Calculated properties

- low-density non-crystalline InGaZnO4 (mass density 5.53 g/cm³), In atom (with a share of the trapped electrons; neighbours O at 2.11, 2.25, 2.34 and 2.50 Å; nearest metal In at 3.25 Å; 2.19 Å from the defect) at an O vacancy (charge 0; the missing O was bonded to 1 In, 1 Ga and 1 Zn; nearest metals Zn at 2.2 Å, In at 2.2 Å, Ga at 2.6 Å, Zn at 3.2 Å and Zn at 3.3 Å): LAK ΔSCF on r²SCAN geometries (remark: not checked against measurements; a learned potential made the glass; it may ionize in a larger cell) In 3d chemical shift in binding energy, referenced to the average of all In sites in the defect-free film -1.30 eV